DFT results

At the DFT (r2SCAN) level, the ordered Zn0.5Cd0.5O(110) surface [P4/mmm] (t_film = 4.5 Å) shows a surface formation energy of 0.6 J m-2. According to DFT (PBEsol), the α-Zr(11-20) surface [P63/mmc] (t_film = 6.4 Å) (remark: doubtful: the cells may differ in a second way, such as a distortion that only some of them made, so their differences needn't come from the stated change) has a surface formation energy of 1.8 J m-2. In experiments on Zr (α (hcp), P63/mmc), the mean surface energy is 1.9 J/m². At the PET-OMat-S (machine-learned potential) level, the Ga4 Ni3(001) surface [C2/m] (t_film = 13.7 Å) shows a surface formation energy of 1.1 J m-2. According to PET-MAD-S 1.6+D3(BJ) (machine-learned potential), the (010) surface of HfZrSe4 [P21/m] (4.0 Å film) has a surface formation energy of 0.5 J m-2. At the DFT (r2SCAN) level, the ordered Ge0.5Si0.5O2(100) surface [Cmmm] (t_film = 12.3 Å) shows a surface formation energy of 1.3 J m-2. At the DFT (r2SCAN) level, the Ag1 Al2 Cu1(11-20) surface [R3m] (t_film = 8.6 Å) (remark: doubtful: it includes the strain energy of another functional's geometry) shows a surface formation energy of 1.1 J m-2. At the DFT (PBEsol) level, the (100) surface of HfTiO4 [I-4m2] (7.8 Å film) shows a surface formation energy of 0.8 J m-2. According to DFT (PBE), the O2 Ti1(010) surface [Pnma] (t_film = 9.4 Å) has a surface formation energy of 0.5 J m-2. Measurements on O2 Ti1 (rutile, P42/mnm) find a mean surface energy of 2.2 J/m² (calorimetry). At the SevenNet-l3i5 (machine-learned potential) level, the hexagonal Na3Bi(0001) surface [P63/mmc] (t_film = 4.8 Å) shows a surface formation energy of 0.2 J m-2. According to DFT (PBE), the (110) surface of TiSnSe4 [Imma] (5.2 Å film) (remark: doubtful: it includes the strain energy of another functional's geometry) has a surface formation energy of 0.2 J m-2. According to DFT-LDA, the monoclinic Cu2GeS3(010) surface [Cc] (t_film = 5.7 Å) (remark: doubtful: it includes the strain energy of another functional's geometry) has a surface formation energy of 0.6 J m-2. According to MACE-MPA-0 (machine-learned potential), the L11 PtCo(11-20) surface [R-3m] (t_film = 6.8 Å) has a surface formation energy of 2.1 J m-2.